{"formula": "Al4Ge3Os4", "sg": "P-4c2", "xc": "HSE06", "computed minimum vertical gap between the valence and conduction bands [eV]": 1.51}